formula, case, method, remark, result
amorphous HfO2 with 6.7 OH/nm², "reaction O-H* + Hf(NEtMe)4 → O-Hf(NEtMe)3* + HNEtMe (Hf(NEtMe)4 = tetrakis(ethylmethylamido)hafnium) at a full inhibitor layer of ethanol (bound by EtOH + OH* → C2H5O* + H2O; 5.9 per nm²), 1.19 nm² cell", r²SCAN+rVV10, "not checked against measurements; a lower path may exist; crowded by its periodic images; from a constrained structure, not a true saddle; one patch of a glass that a learned potential made", activation barrier (from the adsorbed state) 5.21 eV
"methylated amorphous SiO2 (a model of SiOCH), with 2.8 Si-CH3 and 1.4 OH per nm², carrying the product of O-H* + MoCp2H2 → O-MoH2(C5H5)* + CpH", "H2 adsorbed, 1.45 nm² cell", r²SCAN+rVV10, not checked against measurements; one patch of a glass that a learned potential made; the slab may have a lower form, molecular adsorption energy (negative if bound) -0.30 eV
"amorphous MoO3 with 4.1 OH per nm² (a model of molybdenum's native oxide), carrying the product of O-H* + MoO2(acac)2 → O-MoO2(acac)* + Hacac", "reaction MoO2(acac)* + H2 → MoHO2* + Hacac, 1.46 nm² cell, gas at 10 Pa", transition-state theory on HSE06-D3(BJ)//r²SCAN+rVV10, "not checked against measurements; from a constrained structure, not a true saddle; one patch of a glass that a learned potential made; the precursor's own reaction is doubtful; with estimated vibrations", "log10 of the net rate per site in s⁻¹, ignoring competing reactions (150 °C) -17.2; log10 of the net rate per site in s⁻¹, ignoring competing reactions (250 °C) -12.4; log10 of the net rate per site in s⁻¹, ignoring competing reactions (350 °C) -9.2; log10 of the net rate per site in s⁻¹, ignoring competing reactions (450 °C) -7.0"
bare Ru(0001), "reaction Ru(tmm)(CO)3 → C7H5O3Ru* + H* (by C-H scission; Ru(tmm)(CO)3 = tricarbonyl(trimethylenemethane)ruthenium) at a full inhibitor layer of butanoic acid (bound by nPrCOOH → C4H7O2* + ½ H2; 6.3 per nm²), less one molecule per cell,, 1.57 nm² cell", r²SCAN+rVV10, "not checked against measurements; the inhibitors move aside, over an unknown barrier; the top may be a constrained point on the way into the layer", "transition-state energy (relative to the separated reactants) 1.50 eV; shift of the transition-state energy by the inhibitor (inhibited less uninhibited surface, each at its best site) 5.13 eV"
bare Cu(111), "reaction [C5H4N]* + HfCp2Me2 → Me* + [C5H4N]Hf(C5H5)2Me* (HfCp2Me2 = bis(cyclopentadienyl)dimethylhafnium) at a full inhibitor layer of pyridine (bound by pyridine → C5H4N* + ½ H2; 4.7 per nm²), less one molecule per cell,, 1.48 nm² cell", rev-vdW-DF2//r²SCAN+rVV10, not checked against measurements; an unconfirmed saddle, transition-state energy (relative to the separated reactants) 2.01 eV; activation barrier (from the adsorbed state) 2.60 eV
bare TiN(100), "GaCl3 adsorbed on a full inhibitor layer of butanethiol (bound by BuSH → C4H9S* + ½ H2; 5.6 per nm²), 1.78 nm² cell, gas at 10 Pa", transition-state theory on r²SCAN+rVV10, not checked against measurements; the reference layer relaxed to a lower form; with estimated vibrations, "log10 of the equilibrium fractional coverage by the intact molecule, ignoring reactions (250 °C) -9.0"
"bare cubic TaN(100), distorted", "reaction HfCpCl3 → C5H4Cl3Hf* + H* (by C-H scission, with the H going to the surface's N; HfCpCl3 = trichloro(cyclopentadienyl)hafnium), 1.54 nm² cell, gas at 10 Pa", transition-state theory on r²SCAN+rVV10, "this method missed its lab check on sticking probabilities; a structure isn't fully relaxed; its electronic state is in doubt; the ideal slab's distortion is peculiar to this cell; the product can fall back, so it assumes a further step that takes 1 s; with estimated vibrations", "log10 of the net rate per site in s⁻¹, ignoring competing reactions (150 °C) -5.6; log10 of the net rate per site in s⁻¹, ignoring competing reactions (250 °C) -4.4; log10 of the net rate per site in s⁻¹, ignoring competing reactions (350 °C) -3.6; log10 of the net rate per site in s⁻¹, ignoring competing reactions (450 °C) -3.0"
bare (110) face of tungsten, "reaction MoCl5 → MoCl5* (between the inhibitors) at a full inhibitor layer of pinacolborane (bound by HBpin → BC6H12O2* + ½ H2; 2.7 per nm²), 1.48 nm² cell, gas at 10 Pa", transition-state theory on r²SCAN+rVV10, "not checked against measurements; each molecule is taken to wait as the bound ion; from a constrained structure, not a true saddle; the adsorbed precursor is ionized, so this holds only at about one per cell; the inhibitors move aside, over an unknown barrier; the top may be a constrained point on the way into the layer; with estimated vibrations", log10 of the prefactor of the reaction from the adsorbed state in s⁻¹ (400 °C) 12.2; log10 of the rate constant of the reaction from the adsorbed state in s⁻¹ (400 °C) 3.7